Computed values

Task: estimate the r²SCAN+rVV10 result for a Si atom (in C7H20NSi, which has no bond to the surface; bonded to 3 C and N) of reacted SiMe3(NEt2) (turned into C7H20NSi (with H from the slab, with no bond to the surface)) on hydroxyl-covered anatase TiO$_2$(001) with a terminal OH density of 4.7 × 10¹⁴ cm⁻² (adsorption density 0.78 nm⁻²) (remark: the real surface's full reconstruction is left out; other products may be lower).
Answer: shortest Si-C bond distance 1.85 Å, longest Si-C bond distance 1.87 Å, bond length d(Si-N) 1.86 Å and vertical position with respect to the top non-H surface atom prior to adsorption 2.7 Å

Task: estimate the r²SCAN+rVV10 result for a Si atom (in C3H9Si; bonded to 3 C, and to O of the surface) of reacted SiHMe3 (split into C3H9Si (on Hf and O) and H (on Hf)) on clean m-HfO$_2$(001) (adsorption density 0.95 nm⁻²) (remark: the surface is metastable, as it has a lower form; other products may be lower).
Answer: shortest Si-C bond distance 1.85 Å, longest Si-C bond distance 1.88 Å, adsorbate–surface Si–O bond length 1.68 Å and vertical position with respect to the top non-H surface atom prior to adsorption 1.6 Å

Task: estimate the r²SCAN+rVV10 result for a surface Si atom (bonded to 3 C, and to Cl of the adsorbate; level with the adsorbate-free surface's top heavy atom) beside reacted HCl (split into Cl (on Si) and H (on C)) on non-passivated (11$\bar{2}$0) surface of 4H-SiC (adsorption density 0.93 nm⁻²) (remark: other products may be lower).
Answer: shortest Si-C bond distance 1.81 Å, longest Si-C bond distance 1.95 Å and d(Si–Cl_ads) 2.09 Å